First-principles data

Calculations on an O atom (bonded to 2 In and 2 Zn; 3.33 Å from the defect) at interstitial H (charge -1; as a hydroxyl; nearest metals In at 2.7 Å, In at 2.8 Å, In at 2.9 Å, In at 3.0 Å and Zn at 3.1 Å) in amorphous InGaZnO_x (In/Ga/Zn molar ratio 3/1/1) with LAK on r2SCAN geometries (remark: such values missed their lab check; a learned potential made the glass; metals trap two of the electrons, and in HSE06 such forms are almost never as stable as charge +1; includes a lasting rearrangement of the glass) yield a C_Q(¹⁷O) of 2.14 MHz.
Calculations on an O atom (bonded to 1 In and 2 Ga; 2.89 Å from the defect) at interstitial H (charge -1; as a hydroxyl; nearest metals Ga at 2.5 Å, Ga at 2.7 Å, In at 2.8 Å, Ga at 3.2 Å and Zn at 3.2 Å) in amorphous InGaZnO4 with HSE06 on r2SCAN geometries (remark: such values missed their lab check; a learned potential made the glass; it may ionize in a larger cell; metals trap two of the electrons, and in HSE06 such forms are almost never as stable as charge +1; includes a lasting rearrangement of the glass) yield a C_Q(¹⁷O) of 6.26 MHz.
Calculations on an O atom (bonded to 1 Ga and 3 Zn at 1.90 to 2.09 Å) in amorphous In-Ga-Zn oxide (In:Ga:Zn = 4:2:3) (defect-free, quenched sample 6) with r2SCAN (remark: such values missed their lab check; a learned potential made the glass; the sign means little, as η is near 1) yield a C_Q(¹⁷O) of -2.17 MHz and a quadrupolar asymmetry of 0.97.
Calculations on an O atom (bonded to 1 In and 3 Zn; 3.48 Å from the defect) at interstitial H (charge -1; as H on metal; nearest metals Ga at 1.6 Å, Zn at 2.6 Å, Zn at 2.9 Å, Zn at 3.0 Å and Zn at 3.0 Å) in amorphous InGaZnO_x (In/Ga/Zn molar ratio 1/1/4) with r2SCAN (remark: such values missed their lab check; a learned potential made the glass; usually not the lowest form at this charge) yield a C_Q(¹⁷O) of 3.42 MHz and a quadrupolar asymmetry of 0.70.